DFT results

Crystal	Space group	Theory	Bulk elastic modulus [GPa]	measured
Nb₃Ni₃Ga₂	Cmcm, orthorhombic	r2SCAN	187	-
ThAl3	P63/mmc	PBEsol	91	-
LiYbBi	Pnma, orthorhombic	r2SCAN+rVV10	38	-
KCuHf₂Se₅	Cmcm, orthorhombic	r2SCAN	27	-
ScB₃O₆	Ibam, orthorhombic	r2SCAN	166	-
telluronevskite (Bi₃TeSe₂)	-	r2SCAN+rVV10	34	-
chalcopyrite BeGeN₂	-	r2SCAN	209	-
Rb₂MgBr₄	I4/mmm, tetragonal	r2SCAN+rVV10	21	-
Ta5Nb5Mo2	C2/m	r2SCAN	200	-
MnOCl	P2₁/m, monoclinic	r2SCAN+rVV10	41	-
cubic SrF₂	Fm3̄m, cubic	r2SCAN	74	bulk modulus 70.6 GPa (260 K, from single-crystal elastic constants)
SrRh4As2	P42/mnm	r2SCAN	162	-
Y₂Os	I4/mmm, tetragonal	r2SCAN+rVV10	68	-
Zr₇TaN₈	Fm3̄m, cubic	r2SCAN	274	-
ordered NiGe₀.₇₅Si₀.₂₅	P2₁/m, monoclinic	r2SCAN	156	-
CaNbO3	Pnma	r2SCAN	179	-
U₂Ru₁₂Si₇	P6̄, hexagonal	r2SCAN	225	-
Mg₂ZnSe₂S	Cmc2₁, orthorhombic	r2SCAN	58	-
HfSnO₄	Cmmm, orthorhombic	r2SCAN	216	-
LaTh₄N₅	I4/m, tetragonal	r2SCAN	174	-
AgCuSiTe3	P21/m	r2SCAN+rVV10	56	-
NiTi₄S₈	C2/m, monoclinic	r2SCAN	65	-
NaMg₄V₃O₁₂	I4̄2d, tetragonal	r2SCAN+U	118	-
Ba₁₆FeGe₁₅Si₁₆	R3, rhombohedral	r2SCAN	51	-